Computed values

Crystal & Symmetry & System & Functional & Remark & Result \\
\hline
Al2Li3MgZn6 & R3m, No. 160 & - & MACE-MPA-0 (machine-learned potential) & - & shear modulus (VRH average) 31.27 GPa; E_VRH 76.64 GPa; highest zone-center phonon frequency of the computed cell 328.4 1/cm; ΔE_mix vs. R-3m Mg2Zn3Al and R-3m Li2Zn3Al -12.25 meV per atom; Poisson's ratio (Voigt–Reuss–Hill average) 0.226; longitudinal acoustic velocity (polycrystalline average) 4.622 km s⁻¹ \\
Lu2O2Te & P-3m1 & +1% biaxial strain in the (10-10) plane, other dimensions held & r2SCAN+D4 & - & strain energy Es 2.982 meV per atom; mean in-plane stress σ∥ (positive = tensile) 2.639 GPa \\
AgBaSi6 & P4/mmm, No. 123 & - & DFT-HSE06 & - & softest optical mode frequency at q = 0 (negative if unstable) 44.76 1/cm \\
AuFPbTe & P4/nmm, No. 129 & at 6 gigapascals & HSE12s & - & calculated Eg 0.9 eV \\
As4TiV3Zr4 & C2/m, No. 12 & - & DFT-r2SCAN & - & ΔEf -1.0 eV/atom \\
Au2CuZn & P4/mmm, No. 123 & - & AM05 & doubtful & mean magnitude of the group velocity on the Fermi surface 9.436 10⁵ m/s \\
ordered RbGaSi0.5Ge0.5 & P-6m2, No. 187 & under biaxial strain of +3% in the (0001) plane & BEEF-vdW & - & atomic volume 33 Å³ per atom \\
CrCuO2 & Cmcm, No. 63 & uniaxial strain ε = -3% along [100] & PBEsol+DMFT & - & largest persistent d-electron local moment in the paramagnet 2.872 μ_B; highest instantaneous on-site magnetic moment of the d electrons 3.028 μ_B \\
InNNi3 & Pm-3m, No. 221 & - & DFT-HSE06 & without LO-TO splitting & ω_max(Γ) 560 1/cm \\
Sc3As2Se & Immm & - & OFR2 & - & atomic volume 20 Å³ per atom \\
IrLa6O12 & R-3, No. 148 & uniaxial strain ε = +0.8% along [0001] & r2SCAN+D3(BJ)-ATM & - & atomic volume 16 Å³ per atom \\
Al3AuLa & I4mm, No. 107 & - & BLYP & - & atomic volume 22 Å³ per atom \\
Ga2SbSe & R-3m & - & DFT-HSE06 & - & mean density of states in a window of roughly ±0.2 eV centred on EF 0.276 states/eV per atom; mean magnitude of the group velocity on the Fermi surface 12.07 10⁵ m/s \\
CsO & Cmce, No. 64 & uniaxial strain ε = +1.5% along [010] & DFT-r2SCAN & - & calculated Eg 2.3 eV \\
AlInO3 & R3m, No. 160 & -3.6% (11-20) biaxial strain, out-of-plane dimension fixed & DFT-r2SCAN & - & mean nearest-neighbor separation 1.877 angstrom; shortest center-to-vertex distance in the O coordination polyhedron 1.816 angstrom; maximum first-shell O–neighbour separation r_max 1.844 angstrom \\
ordered Mg0.5Hg0.5S & Pmc2_1, No. 26 & - & TASK & - & harmonic mean of the directional hole effective masses 0.765 m₀ \\
LaO4Sr & Cm, No. 8 & under biaxial strain of +2.25% in the (100) plane & DFT-HSE06 & - & mean density of states in a window of roughly ±0.2 eV centred on EF 0.432 states/eV per atom \\
F6MoRb & R-3, No. 148 & - & PET-OMat-S (machine-learned potential) & - & softest optical mode frequency at q = 0 (negative if unstable) 61.70 1/cm \\
TiNiSi4 & R-3m & - & DFT (LDA) & - & mean density of states in a window of roughly ±0.2 eV centred on EF 0.359 states/eV per atom; shear modulus (VRH average) 86.33 GPa; E_VRH 217.1 GPa; elastic stiffness constant C11 242.7 GPa; elastic stiffness constant C12 115.4 GPa; elastic stiffness constant C13 77.69 GPa \\
Ta2W2Nb & C2/m & - & DFT-PBEsol & - & mean density of states in a window of roughly ±0.2 eV centred on EF 0.852 states/eV per atom; shear modulus (VRH average) 65.91 GPa; E_VRH 181.3 GPa; Poisson's ratio (Voigt–Reuss–Hill average) 0.375; longitudinal acoustic velocity (polycrystalline average) 4.494 km s⁻¹; speed of sound (shear waves, polycrystal) 2.007 km s⁻¹ \\
Zr5In & P-62m & - & mBEEF & - & mean density of states in a window of roughly ±0.2 eV centred on EF 0.795 states/eV per atom \\
ILiNi2O6 & R3, No. 146 & - & DFT-PBEsol & - & softest optical mode frequency at q = 0 (negative if unstable) 173.8 1/cm \\
anti-K2NiF4-type Bi2Ca4O & - & sheared by +4.5% between the [001] and [110] axes & DFT-PBEsol & - & calculated Eg 0.6 eV \\
P4Ru6Sc & P-6m2, No. 187 & - & PET-OMAD-S (machine-learned potential) & - & ΔEf -0.8 eV/atom \\
CdZn7Te8 & P3m1 & - & DFT-PBEsol & - & bulk modulus B0 48 GPa \\
In2Ga3N3Sb2 & R3m & - & MACE-MPA-0 (machine-learned potential) & without LO-TO splitting & ω_max(Γ) 611 1/cm \\
Sc2In2YN5 & R3m & - & PBEsol0 & - & calculated direct band gap 3.476 eV; shear modulus (VRH average) 122.3 GPa; E_VRH 306.8 GPa; elastic stiffness constant C11 405.0 GPa; elastic stiffness constant C12 123.4 GPa; elastic stiffness constant C13 105.7 GPa \\
Ni2Si3V & P-4m2, No. 115 & - & DFT-PBEsol & - & mean density of states in a window of roughly ±0.2 eV centred on EF 0.713 states/eV per atom; shear modulus (VRH average) 70.90 GPa; E_VRH 186.9 GPa; elastic stiffness constant C11 289.7 GPa; elastic stiffness constant C12 70.21 GPa; elastic stiffness constant C13 140.4 GPa \\
Mo2W & P-1, No. 2 & under biaxial strain of +3% in the (010) plane & DFT-r2SCAN & - & maximum first-shell Mo–neighbour separation r_max 2.823 angstrom; lattice strain Δd/d0 of the (010) planes -2.417 % \\
Cs2TlInBr4 & P2/m & - & PET-OMat-S (machine-learned potential) & - & atomic volume 44 Å³ per atom \\
NbPd2 & Immm, No. 71 & at 2 gigapascals & DFT-HSE06 & - & softest optical mode frequency at q = 0 (negative if unstable) 137.8 1/cm \\
CdPbSe4Sn2 & P2/m, No. 10 & +1.5% uniaxial deformation along [100], cell otherwise fixed & DFT-r2SCAN & - & mean nearest-neighbor separation 2.974 angstrom; shortest center-to-vertex distance in the Sn coordination polyhedron 2.967 angstrom; maximum first-shell Sn–neighbour separation r_max 3.075 angstrom \\